Simulation summary

Compound  Space group  System  Method  Result
ZrSi$_{2}$ (zirconium disilicide)  Cmcm, #63  Cr diffusing by the vacancy mechanism, substitutional on the Zr site, bound to V_Zr, lattice parameters c < a < b  PBEsol on r2SCAN geometries  magnetic moment of Cr in the lowest-energy state 1.39 Bohr magnetons
W$_{2}$N (ditungsten nitride)  I4$_{1}$/amd, #141  Cr incorporated on the W sublattice  optB86b-vdW on r2SCAN geometries  atomic magnetic moment of chromium 1.71 Bohr magnetons
ZrC (zirconium monocarbide)  Fm-3m, #225  Cr diffusing by the vacancy mechanism, on the Zr sublattice, in a pair with one Zr vacancy  RPBE on r2SCAN geometries  magnetic moment of Cr at the transition state 1.33 Bohr magnetons
Nb$_{2}$N (diniobium nitride)  P-31m, #162  Cr diffusing by the vacancy mechanism, on the Nb sublattice, in a pair with one Nb vacancy  PBEsol on r2SCAN geometries  magnetic moment of Cr in the lowest-energy state 1.10 Bohr magnetons